| compound | case | theory | remark | result |
|---|---|---|---|---|
| clean Mo(110) surface after addition of 1.2 N/nm² | recoil ejection of N from the surface, primary knock-on atom N in the topmost position, 4 N–Mo bonds to the slab, directed along the normal toward vacuum, 0.84 nm² cell, 0 K | r²SCAN molecular dynamics | this method missed its lab check on differences between elements' cohesive energies | threshold recoil energy 6.77 eV; ratio of the threshold recoil energy to the frozen-atom removal energy 1.03 |
| fluorinated α-Al2O3(0001), with 15.3 bridging F per nm², then modified (O replaced by 2 F: 0.7 per nm²) | recoil ejection of O from the surface, O atom 4.54 Å below the topmost atom, with 3 O-Al bonds to the surface, recoil along the outward surface normal, 1.37 nm² cell, 0 K | r²SCAN molecular dynamics | not checked against measurements; it probably has to squeeze past another atom | threshold recoil energy 24.4 eV; ratio of the threshold recoil energy to the frozen-atom removal energy 2.38 |
| bare anatase TiO2(001) | recoil ejection of O from the surface, O atom 0.01 Å below the topmost atom, with 2 O-Ti bonds to the surface, recoil along the outward surface normal, 1.28 nm² cell, 0 K | r²SCAN molecular dynamics | not checked against measurements | threshold recoil energy 9.92 eV; ratio of the threshold recoil energy to the frozen-atom removal energy 1.14 |
| Si0.5Ge0.5(100)-(2×1), with one H on each dimer atom, then modified (added HF: 3.3 per nm²) | recoil ejection of H from the surface, kick along the outward normal to the H atom, which has 1 H-Ge bond to the surface and lies 1.79 Å below the highest atom, 1.22 nm² cell at 0 K | r²SCAN molecular dynamics | not checked against measurements | threshold recoil energy 3.27 eV; ratio of the threshold recoil energy to the frozen-atom removal energy 1.02 |
| amorphous HfO2 (6.7 OH per nm²) after substitution of Br for OH at 0.8 per nm² | recoil ejection of HfBr from the surface, COM kick to HfBr along the outward normal, 6 Hf-O bonds to slab, group's Hf at depth 2.37 Å from topmost atom, A_cell = 1.19 nm², T = 0 K | r²SCAN molecular dynamics | not checked against measurements; it probably comes clear as an ion, and the cost of making it neutral is counted; may be off, as the trajectory didn't conserve energy well; it passes close to another atom; a learned potential made the glass; the threshold for a recoil of one of its atoms alone could be quite different | threshold recoil energy (at which the Hf leaves as HfBr(OH)4) 15.1 eV |
| GaAs(100)-(2×2), ending in As-S pairs | recoil ejection of S from the surface, kick along the outward normal to S, 2 S-Ga and 1 S-As bonds to the surface, 0.35 Å below the highest atom, 1.28 nm² cell at 0 K | r²SCAN molecular dynamics | not checked against measurements | threshold recoil energy 7.07 eV; ratio of the threshold recoil energy to the frozen-atom removal energy 1.20 |